First-principles data

We ran WC on the PtSeTe(11-20) surface (P3m1) (slab thickness = 9.8 Å) and found that its E_vac − EF is 5.02 eV.

When a neutral Se vacancy (site 2 of 2) in VSeS (P-6m2) (36-atom cell) is calculated with PBE+D3(BJ), the density of states within about 0.4 eV of the Fermi energy is 0.532 states/eV per atom, the spin polarization near EF is -13.10 %, the total spin moment ms of the cell is 7.126 μB and the max. atomic spin moment ms is 0.675 μB.

When the PdNiGeSi(010) surface (Pmn21) (slab thickness = 17.2 Å) is calculated with DFT-PBE, the density of states within about 0.2 eV of the Fermi energy is 0.417 states/eV per atom.

We ran DFT-PBEsol on a neutral Sn vacancy (site 2 of 3) in SnSiC2 (P3m1) (36-atom cell) and found that its mean outward displacement of first-shell atoms from the defect site is -0.050 Å.